Computed values

When As$_2$S$_3$ (arsenic(III) sulfide) (space group Pnma) is calculated with HSE06+D3(BJ), the calculated band gap is 1.72 eV. When As2S3 (amorphous) is measured, the optical gap is 2.35 eV.
We ran DFT (LDA) on In$_4$AlPAs$_4$ (space group Imm2) (at 3 GPa) and found that its calculated band gap is 0.22 eV.
We ran DFT-HSE06 on Cs$_5$CuAs$_2$ (cesium copper arsenide) (space group R-3m) and found that its calculated band gap is 1.39 eV.
We ran DFT-r2SCAN on MoAl$_3$ intermetallic (space group P6$_3$/mmc) and found that its calculated band gap is 0.00 eV. Experimentally, MoAl3 (phase not stated) has a band gap of 0 eV (metallic, no gap).